1. Mn2B2Si (space group Cmmm): LDA (remark: without LO-TO splitting) highest phonon wavenumber at q = 0 (without LO–TO splitting) 974 cm-1
2. ScNaSeTe (space group No. 160): PBEsol (remark: without LO-TO splitting) highest phonon wavenumber at q = 0 (without LO–TO splitting) 264 cm-1